Computed values

formula	space group	system	theory	remark	result
nitrided SiO2 on the polar faces of 4H-SiC	-	O atom (bonded to 2 Si at 1.63 to 1.64 Å with an angle of 119°; 3.6 Å from the defect's centre; 0.9 Å into the amorphous SiO2 from the interface at the Si face (0001) of 4H-SiC) at interstitial H (charge -1; 3.1 Å into the amorphous SiO2 from the interface at the Si face (0001) of 4H-SiC) in a stack	HSE06 ΔSCF	atoms' shifts narrowly missed their lab check; one small model of the interface	O 1s core-electron binding energy shift (ΔCEBE), zeroed at the interior average of the amorphous SiO2 film without the defect -1.33 eV
TaN	P-6m2	hafnium substitutional on tantalum (Hf_Ta)	RPBE on r2SCAN geometries	not checked against measurements	defect formation energy of dissolved Hf, chemical potentials fixed by bulk Hf and bulk Ta -0.32 eV
the reactant complex of the gas-phase reaction Ru(dmpd)2 + Si(OH)(NH2)3 → Ru(OSi(NH2)3)(dmpd) + Hdmpd	-	singlet; second reactant: a molecular model of a silanol on nitride; surface modeled: silicon nitride; Hdmpd: 2,4-dimethyl-1,3-pentadiene, dmpd: 2,4-dimethylpentadienyl	ωB97X-D3(BJ)	-	H–C separation for the bond created by the reaction 2.31 Å; hydrogen-carbon bond order from Mayer analysis for the bond that the reaction forms 0.05
polar o-HfO2 with 6.25% of the cations replaced by Lu and 1.56% of the O sites left vacant as compensation	-	(001) film, -2% biaxial strain, Hf30Lu2O63 SQS cell, single domain, axis 1 = long axis, axis 3 ∥ P (fluorite reference)	r2SCAN+rVV10	not checked against measurements	elastic constant C44 96 GPa; elastic constant C55 99 GPa; elastic constant C66 143 GPa